{"formula": "ZnSiPAs", "sg": "Cc", "xc": "PBEsol+D3(BJ)", "hole effective mass (harmonic mean over directions) [m_e]": 0.215}
{"formula": "In3Sn4", "sg": "C2/m, No. 12", "case": "lattice parameters set to Au3Sn4 values", "xc": "OFR2", "computed electronic band gap [eV]": 0.00}
{"formula": "GdNiO2", "sg": "P4/mmm, No. 123", "case": "at 12 GPa", "xc": "PBEsol+U", "computed electronic band gap [eV]": 0.00}
{"formula": "CdGa4P4S", "sg": "R3m, No. 160", "xc": "HSE06", "computed electronic band gap [eV]": 2.43}
{"formula": "Fe7Co2Al3", "sg": "C2/m, No. 12", "xc": "HSE06", "net magnetization [μ_B/atom]": 1.78}
{"formula": "Nb3Ru2Mo4", "sg": "P-3m1, No. 164", "xc": "MACE-MPA-0 (machine-learned potential)", "Hill-averaged shear modulus G_H [GPa]": 76.49, "Hill-averaged Young's modulus [GPa]": 210.0, "elastic modulus C11 [GPa]": 375.6, "elastic modulus C12 [GPa]": 214.8, "elastic modulus C13 [GPa]": 233.9, "elastic modulus C33 [GPa]": 354.3}
{"formula": "ordered CdS0.25Se0.25Te0.5", "sg": "C2/m, No. 12", "xc": "r²SCAN", "enthalpy of formation [eV/atom]": -0.50}
{"formula": "Hf3FeRh2", "sg": "P4/mmm, No. 123", "case": "biaxially strained by +1.2% in the (001) plane", "xc": "r²SCAN", "V/N [A^3/atom]": 16.8}
{"formula": "Be3ZnTe3S", "sg": "R3m, No. 160", "case": "Cm ordering, 50% unlike pairs", "xc": "PBEsol", "energy difference ΔE with respect to the R3m ordered configuration [meV/atom]": -0.002}
{"formula": "BaRuN3", "sg": "C2/m", "xc": "sX-LDA", "computed lowest direct band-gap energy E_dir [eV]": 0.300}
{"formula": "CsPdO6Br", "sg": "P312, No. 149", "case": "biaxially strained by +2.25% in the (11-20) plane", "xc": "vdW-DF-cx", "computed lowest direct band-gap energy E_dir [eV]": 1.094}
{"formula": "Fe6Cu3PdNi2", "sg": "P4/mmm, No. 123", "xc": "HSE06", "remark": "doubtful: it includes the strain energy of another functional's geometry", "enthalpy of formation [eV/atom]": -0.01}
{"formula": "Ti2PSn", "sg": "P6_3/mmc, No. 194", "xc": "PBEsol+DMFT", "computed electronic band gap [eV]": 0.00}
{"formula": "Ti3PtS8", "sg": "P-3m1, No. 164", "xc": "HSE06+D3(BJ)", "computed lowest direct band-gap energy E_dir [eV]": 1.204}
{"formula": "BaCaBiBr", "sg": "R-3m, No. 166", "xc": "PBEsol", "lowest zone-center optical phonon frequency (negative if imaginary) [cm^-1]": 38.40, "average high-frequency dielectric constant": 6.373, "long-wavelength index of refraction (isotropic average)": 2.525}
{"formula": "TiRu4Ge3", "sg": "I4/mmm, No. 139", "xc": "r²SCAN", "K_0 [GPa]": 239}
{"formula": "Ti2Co4NiIr", "sg": "P4/mmm", "case": "on the lattice of Ti2Co4IrPt", "xc": "PBEsol", "net magnetization [μ_B/atom]": 0.21}
{"formula": "Zr2CoNi3Ge3", "sg": "Amm2, No. 38", "case": "biaxially strained by -1% in the (001) plane", "xc": "HSE06", "computed electronic band gap [eV]": 0.00}
{"formula": "X2-Sc2SiO5", "sg": "C2/c, No. 15", "case": "biaxially strained by -0.75% in the (001) plane", "xc": "r²SCAN", "E_strain [meV/atom]": 1.280, "mean in-plane normal stress in the tension-positive convention [GPa]": -2.124}
{"formula": "KCaTa2O6", "sg": "Fm-3m, No. 225", "xc": "MACE-MPA-0 (machine-learned potential)", "Hill-averaged shear modulus G_H [GPa]": 88.14, "Hill-averaged Young's modulus [GPa]": 227.6, "elastic modulus C11 [GPa]": 368.2, "elastic modulus C12 [GPa]": 88.32, "elastic modulus C44 [GPa]": 64.10, "ν_VRH": 0.291}
{"formula": "C10H34N4Rb2O22P4", "sg": "P-1", "xc": "LDA", "remark": "doubtful: it includes the strain energy of another functional's geometry", "enthalpy of formation [eV/atom]": -1.14}
{"formula": "Ta2Nb3Au", "sg": "Cmmm, No. 65", "xc": "PBEsol", "K_0 [GPa]": 200}
{"formula": "Bi2SbGaS6", "sg": "R3m", "case": "at 3 GPa", "xc": "HSE06+D3(BJ)", "V/N [A^3/atom]": 21.3}
{"formula": "Nb5Se4", "sg": "I4/m, No. 87", "case": "uniaxial strain ∥ [100]: +0.75%", "xc": "PET-OMAD-S (machine-learned potential)", "V/N [A^3/atom]": 18.4}
{"formula": "BeNa2GeS4", "sg": "I-4, No. 82", "xc": "PBEsol", "computed electronic band gap [eV]": 2.81}
{"formula": "L12 VRh3", "xc": "HSE06", "computed electronic band gap [eV]": 0.00}
{"formula": "Sc2GeTe", "sg": "I-42d, No. 122", "xc": "r²SCAN+D3(BJ)", "remark": "doubtful", "electron effective mass m* [m_e]": 1.47}
{"formula": "ScLiAlSn", "sg": "Pmmm, No. 47", "case": "lattice parameters set to ScAgAlSn values", "xc": "OFR2", "electronic DOS in a window of about ±0.2 eV centered on the Fermi energy [states/eV per atom]": 0.302, "mean Fermi velocity ⟨v_F⟩ [10⁵ m/s]": 6.562}
{"formula": "HfVO4", "sg": "P4/nmm, No. 129", "xc": "r²SCAN", "theoretical density [g/cm^3]": 8.327, "nearest-neighbor distance averaged over all atoms [Å]": 2.108, "unit-cell parameter a [Å]": 3.464, "unit-cell edge length c [Å]": 9.753, "V-site bond length averaged over the 8 nearest neighbours [Å]": 2.089}
{"formula": "Ba2PtPdPb4", "sg": "Amm2, No. 38", "xc": "MACE-MPA-0 (machine-learned potential)", "Hill-averaged shear modulus G_H [GPa]": 13.85, "Hill-averaged Young's modulus [GPa]": 36.80, "ν_VRH": 0.328, "longitudinal wave velocity of the polycrystalline aggregate [km/s]": 2.343, "polycrystalline shear wave velocity [km/s]": 1.185, "Debye characteristic temperature from elastic data [K]": 127.9}
{"formula": "Na2H11PO8", "sg": "Pmn21", "xc": "HSE06+D3(BJ)", "computed electronic band gap [eV]": 7.22}
{"formula": "Hf2OsAl3", "sg": "P6_3/mmc, No. 194", "xc": "MACE-MPA-0 (machine-learned potential)", "Hill-averaged shear modulus G_H [GPa]": 72.50, "Hill-averaged Young's modulus [GPa]": 190.2, "elastic modulus C11 [GPa]": 234.7, "elastic modulus C12 [GPa]": 129.4, "elastic modulus C13 [GPa]": 125.0, "elastic modulus C33 [GPa]": 296.8}